Calculated properties

According to r2SCAN+U, Li4Mn3CrO8 [C2/m] has a mass per unit volume of 4.27 g/cc and a decomposition energy ΔEd (compound minus competing phases) of 24 meV per atom. At the r2SCAN+rVV10 level, NiB2O4 [C2/c] shows a maximum atomic magnetic moment μ_max of 1.66 μ_B, a magnetisation μ0M of 0.00 T and an energy gain of the FM state over the most stable alternative spin configuration of -11 meV per magnetic atom. According to DFT-HSE06, tetragonal RbScO2 [I-42d] has a formation energy of -2.77 eV per atom. At the DFT-r2SCAN level, tetragonal Li2CuF6 [P42/mnm] shows a mass per unit volume of 3.47 g/cc, a decomposition energy ΔEd (compound minus competing phases) of 26 meV per atom and a cohesive energy (E_coh) of 3.52 eV per atom. According to DFT-r2SCAN, tetragonal SrPt4B4 [I4/m] has a V/N of 13.8 Å^3/atom. According to r2SCAN+U, orthorhombic AgFePdF6 [Pmma] has a formation energy of -1.86 eV per atom. At the DFT-r2SCAN level, tetragonal NaCuSe [P4/nmm] shows a mass per unit volume of 4.90 g/cc and a cohesive energy (E_coh) of 3.22 eV per atom. According to DFT-HSE06, orthorhombic K2NaAlBi2 [Ibam] has a calculated Eg of 1.10 eV. According to DFT-r2SCAN, tetragonal Mn3Ni8Cu2Ga3 [P4/mmm] has a decomposition energy ΔEd (compound minus competing phases) of 25 meV per atom and an electronic DOS g(EF) of 0.41 per eV per atom. At the DD-r2SCANH with spin-orbit coupling level, tetragonal K2NiBr6 [P4/mnc] shows a calculated Eg of 0.96 eV. According to r2SCAN+U+rVV10, orthorhombic W2HI5 [Amm2] has a maximum atomic magnetic moment μ_max of 1.09 μ_B, a magnetisation μ0M of 0.00 T and an energy gain of the FM state over the most stable alternative spin configuration of -444 meV per magnetic atom. At the an optimally tuned hybrid with spin-orbit coupling level, rhombohedral YOCl shows a calculated Eg of 7.72 eV. At the an optimally tuned hybrid with spin-orbit coupling level, tetragonal CsCuWSe4 [I-4] shows a calculated Eg of 2.35 eV. At the r2SCAN+D4 level, monoclinic LiOH·H2O [Pm] shows a mass per unit volume of 1.56 g/cc and a decomposition energy ΔEd (compound minus competing phases) of 20 meV per atom. In the lab, LiOH(H2O) (monoclinic, C2/m) shows a density of 1.51 g/cm³. At the DFT-PBE level, cubic TiFeRh2 [Fm-3m] shows a formation energy of -0.43 eV per atom. According to DFT-r2SCAN, orthorhombic MnFeO2(OH)2 [Pmn21] has a calculated Eg of 0.65 eV.